Simulation summary

formula & space group & case & method & remark & ΔM$_{tot}$ per vacancy [μB] \\
\hline
NiAl$_{2}$TiO$_{6}$ & R3 & neutral point defect V$_{\mathrm{O}}$ & r2SCAN+U & - & -2 \\
Sr$_{3}$Nb$_{6}$Cl$_{2}$F$_{18}$ & P$\bar{3}$m1 & neutral point defect V$_{\mathrm{Nb}}$ & r²SCAN & - & 1 \\
LiCa$_{2}$InAs$_{2}$Te & C2/m & neutral point defect V$_{\mathrm{Te}}$ & r2SCAN+rVV10 & - & 0.97 \\
FeGa$_{7}$(BAs$_{4}$O$_{16}$)(AsO$_{4}$)$_{5}$ & C2 & neutral point defect V$_{\mathrm{O}}$ & r²SCAN & - & 0.00 \\
Li5SbTe & P4/mmm & neutral Te vacancy & r2SCAN+rVV10 & - & 0.00 \\
Sc8Ag4Ga3Sn & Pm-3m & neutral Ga vacancy & r²SCAN & - & 0.00 \\
MnC4O5N & C2/c & neutral vacancy on the O sublattice & r2SCAN+rVV10 & - & 0.00 \\
L21 SmAg2In & - & neutral indium vacancy (V_In) & r²SCAN & 4f moments left out & 0.00 \\